At the DFT (r2SCAN) level, the ytterbium nickel hydride YbNiH3 (Pm-3m) shows a volume of 8 Å³/atom. At the DFT (r2SCAN) level, the sodium rhenium oxide NaRe3O9 (P4/mmm) shows an energy of formation of -1.8 eV/atom. At the DFT (r2SCAN) level, the scandium platinum tin telluride Sc2Pt2SnTe (P-4m2) shows a mean electron mass of 0.80 m_e. At the r2SCAN+D4 level, gold(I) iodide (I4_1/amd) shows a mean electron mass of 0.25 m_e.